DFT results

| crystal | space group | theory | remark | energy of mixing from Pb8Se3Te5 and Pb8Se3S5 in the P2/m structure [meV/atom] |
|---|---|---|---|---|
| Pb8Se3Te2S3 | P2/m | HSE06 | doubtful: it includes the strain energy of another functional's geometry | 34.86 |